{"compound": "rock salt strontium oxide", "space_group": "Fm-3m", "system": "point defect W_Sr, 1 in every 16 substituted", "method": "revTPSS", "net μ_spin per cell [Bohr magnetons]": 2, "maximum spin magnetic moment on a single atom [Bohr magnetons]": 1.726}
{"compound": "RuAgBi₂O₆", "space_group": "R3", "system": "neutral point defect Fᵢ, periodic cell with 30 atoms", "method": "DFT-r2SCAN", "net μ_spin per cell [Bohr magnetons]": 8, "maximum spin magnetic moment on a single atom [Bohr magnetons]": 1.603}
{"compound": "Ga5AlNP5", "space_group": "Pm", "system": "neutral P vacancy (site 5 of 5), 24-atom cell", "method": "DFT-PBEsol", "remark": "doubtful", "net μ_spin per cell [Bohr magnetons]": 0.237, "maximum spin magnetic moment on a single atom [Bohr magnetons]": 0.022}
{"compound": "Ba₂OsBiO₆", "space_group": "R-3", "system": "point defect S_O, 1 in every 18 substituted", "method": "DFT-r2SCAN", "remark": "not the ground state; doubtful: two programs disagree under PBEsol", "net μ_spin per cell [Bohr magnetons]": 9}